Computed values

## Al2 Cu3 Mo1 in P4/mmm
PET-OMat-S (machine-learned potential) results
elastic tensor component C44: 104.6 GPa
polycrystalline Poisson's ratio ν (Hill average): 0.359
polycrystalline longitudinal elastic wave velocity v_l: 5.394 km/s
transverse wave speed c_T in a polycrystalline solid: 2.528 km/s
Debye temperature Θ_D from the average sound velocity: 357.8 K